Al3ZnY4 (space group P4/mmm, #123) by rev-vdW-DF2 (remark: doubtful: it includes the strain energy of another functional's geometry) => enthalpy of formation -0.46 eV atom⁻¹
Ga2MgSe4 (space group P-42m, #111) by PET-OMat-S (machine-learned potential) => enthalpy of formation -0.77 eV atom⁻¹
Ge3S4Se2 (space group P3m1, #156) by r2SCAN+rVV10 => enthalpy of formation -0.28 eV atom⁻¹
Fe4Pt4AlGa (space group P2/m) by optB86b-vdW (remark: doubtful: it includes the strain energy of another functional's geometry) => enthalpy of formation -0.34 eV atom⁻¹
LiRbTeBr6 (space group P312, #149) by r2SCAN => enthalpy of formation -1.19 eV atom⁻¹
InGaAl4N6 (space group Cm) by PET-OMat-S (machine-learned potential) => enthalpy of formation -1.01 eV atom⁻¹
BaAu2InSn (space group I-4m2) by PBEsol => enthalpy of formation -0.59 eV atom⁻¹
Na2TeBr4I2 (space group C2/m) by SCAN (remark: doubtful: it includes the strain energy of another functional's geometry) => enthalpy of formation -1.06 eV atom⁻¹
NbTeSe4 (space group C2/c) by HSE06+D3(BJ) => enthalpy of formation -0.37 eV atom⁻¹
Ta4VC2N3 (space group P3m1) by HSE06 => enthalpy of formation -0.86 eV atom⁻¹
Al4AgNi2Ru (space group P4/mmm, #123) by TM => enthalpy of formation -0.46 eV atom⁻¹
AlLaLi2O4 (space group I-42m, #121) by r2SCAN => enthalpy of formation -3.06 eV atom⁻¹